compound; symmetry; theory; result
SnInBr2Cl; Imm2; r²SCAN+rVV10; "minimum In–Cl interatomic distance 2.63 Å; minimum In–Sn interatomic distance 2.94 Å; minimum Sn–Br interatomic distance 2.99 Å"
Np2Cs2O7; C2/m; r²SCAN+U; "minimum Np–O interatomic distance 1.82 Å; minimum Cs–O interatomic distance 2.94 Å"
PdMgTe; C2; r²SCAN; "minimum Mg–Pd interatomic distance 2.68 Å; minimum Pd–Te interatomic distance 2.71 Å"
AlCdSbSe; R3m; r²SCAN+rVV10; "minimum Al–Se interatomic distance 2.42 Å; minimum Al–Sb interatomic distance 2.65 Å; minimum Cd–Se interatomic distance 2.69 Å"
In4Pd5Zr; P4/mmm; r²SCAN; "minimum Zr–Pd interatomic distance 2.81 Å; minimum Pd–In interatomic distance 2.83 Å"
C10H16CoN2O4S4; P21/c; r²SCAN+rVV10; "minimum H–O interatomic distance 0.99 Å; minimum H–C interatomic distance 1.08 Å; minimum N–O interatomic distance 1.34 Å; nearest-neighbour spacing d(C–C) 1.35 Å; minimum N–C interatomic distance 1.35 Å; minimum C–S interatomic distance 1.69 Å"
Zn2Ca2Sr; Cmmm; r²SCAN; "nearest-neighbour spacing d(Zn–Zn) 2.60 Å; minimum Ca–Zn interatomic distance 3.14 Å; minimum Sr–Zn interatomic distance 3.44 Å"
PuMgLi2Se4; P2/m; r²SCAN; "minimum Mg–Se interatomic distance 2.76 Å; minimum Li–Se interatomic distance 2.77 Å; minimum Pu–Se interatomic distance 2.77 Å"
ZnBaSb2; I4/mmm; r²SCAN+rVV10; "minimum Zn–Sb interatomic distance 2.74 Å; nearest-neighbour spacing d(Sb–Sb) 3.14 Å; minimum Ba–Sb interatomic distance 3.53 Å"
NiLa4Ge2; P21/m; r²SCAN; "minimum Ni–Ge interatomic distance 2.35 Å; minimum La–Ni interatomic distance 2.54 Å; minimum La–Ge interatomic distance 3.11 Å"
Pd2ZrMg; Fm-3m; r²SCAN; "minimum Mg–Pd interatomic distance 2.82 Å; minimum Zr–Pd interatomic distance 2.82 Å"
Co6P7O24; P21/m; r²SCAN+U; "minimum P–O interatomic distance 1.49 Å; minimum Co–O interatomic distance 1.97 Å"
Cs2PtICl3; Amm2; r²SCAN+rVV10; "minimum Pt–Cl interatomic distance 2.31 Å; minimum Pt–I interatomic distance 2.60 Å; minimum Cs–Cl interatomic distance 3.47 Å"
AuFeI4; I-4; r²SCAN+U+rVV10; "minimum Fe–I interatomic distance 2.57 Å; minimum Au–I interatomic distance 2.76 Å"
Ru2Sc7Te2; Imm2; r²SCAN; "minimum Sc–Ru interatomic distance 2.62 Å; minimum Sc–Te interatomic distance 2.91 Å"
AuYSrTe3; Pnma; r²SCAN+rVV10; "minimum Au–Te interatomic distance 2.69 Å; minimum Y–Te interatomic distance 3.10 Å; minimum Sr–Te interatomic distance 3.37 Å"
LaPt4P6; C2/c; r²SCAN; "nearest-neighbour spacing d(P–P) 2.20 Å; minimum Pt–P interatomic distance 2.37 Å; minimum La–Pt interatomic distance 2.82 Å"
Fe4OF6; P-1; r²SCAN+U; "minimum Fe–O interatomic distance 1.94 Å; minimum Fe–F interatomic distance 1.98 Å"
GaNi4Mn; C2/m; r²SCAN; "nearest-neighbour spacing d(Ni–Ni) 2.49 Å; minimum Mn–Ni interatomic distance 2.50 Å; minimum Ni–Ga interatomic distance 2.50 Å"
YTeF; P4/nmm; r²SCAN; "minimum Y–F interatomic distance 2.45 Å; minimum Y–Te interatomic distance 3.10 Å"
In5Rh2Y; Immm; r²SCAN; "minimum Rh–In interatomic distance 2.68 Å; minimum Y–Rh interatomic distance 3.20 Å"
V6NaO11; Cmc21; r²SCAN+U; "minimum V–O interatomic distance 1.73 Å; minimum Na–O interatomic distance 2.60 Å"
Sm7VO4Se8; Pbam; r²SCAN; "minimum V–O interatomic distance 1.94 Å; minimum Sm–O interatomic distance 2.32 Å; minimum V–Se interatomic distance 2.66 Å; minimum Sm–Se interatomic distance 2.86 Å"
Pd5AgSe8; F-43m; r²SCAN; "minimum Pd–Se interatomic distance 2.51 Å; minimum Ag–Se interatomic distance 2.56 Å"
NaBa4Al2B8O18Cl3; P42nm; r²SCAN; "minimum B–O interatomic distance 1.35 Å; minimum Al–O interatomic distance 1.75 Å; minimum Na–O interatomic distance 2.52 Å; minimum Na–Cl interatomic distance 2.66 Å; minimum Ba–O interatomic distance 2.75 Å; minimum Ba–Cl interatomic distance 3.12 Å"
Sn2AuCa8; C2/m; r²SCAN; "minimum Ca–Au interatomic distance 3.07 Å; minimum Ca–Sn interatomic distance 3.19 Å"
Tl3SCl; C2/m; r²SCAN+rVV10; "minimum Tl–S interatomic distance 2.86 Å; minimum Tl–Cl interatomic distance 3.07 Å"
VMg2CaF8; Cmmm; r²SCAN+U; "minimum Mg–F interatomic distance 1.96 Å; minimum V–F interatomic distance 2.08 Å; minimum Ca–F interatomic distance 2.21 Å"
Pd4PtSn10; R-3m; r²SCAN; "minimum Pd–Sn interatomic distance 2.78 Å; minimum Pt–Sn interatomic distance 2.81 Å"
ZnAlF5; C2/c; r²SCAN; "minimum Al–F interatomic distance 1.79 Å; minimum Zn–F interatomic distance 1.90 Å"
MgFr3H5; I4/mcm; r²SCAN+rVV10; "minimum Mg–H interatomic distance 1.85 Å; minimum Fr–H interatomic distance 3.08 Å"
RhSrBaGe; R3m; r²SCAN+rVV10; "minimum Rh–Ge interatomic distance 2.50 Å; minimum Sr–Ge interatomic distance 3.21 Å; minimum Ba–Rh interatomic distance 3.30 Å"